With r²SCAN on HSE06 geometries, we obtain for Y on Hf's site next to interstitial Cu in monoclinic HfO2 in P21/c (charge -1, spin 1/2, about C1 symmetry, nucleus: Hf with 7 O at 2.08 to 2.27 Å and 1 Cu at 2.70 Å, 2.7 Å from the atom with the most spin) (remark: hardly checked against measurements for such a metal; this charge is never the stable one; the orbital term is left out, and may be large; the isotropic part lacks core polarization) an isotropic component of the ¹⁷⁷Hf hyperfine tensor of -4.03 MHz and an axial part (A∥ − A_iso)/2 of the ¹⁷⁷Hf hyperfine tensor of 3.65 MHz.

With PBEsol on HSE06 geometries, we obtain for a substitutional Sn impurity at the Hf site in HfSiO4 in I4_1/amd, #141 (charge -1, spin 1/2, about D2d symmetry, nucleus: Hf with 8 O at 2.08 to 2.32 Å, 3.61 Å from the atom with the most spin, mean of 4 alike) (remark: this charge is never the stable one; the isotropic part lacks core polarization) an isotropic component of the ¹⁷⁷Hf hyperfine tensor of -0.83 MHz and an axial part (A∥ − A_iso)/2 of the ¹⁷⁷Hf hyperfine tensor of 0.01 MHz.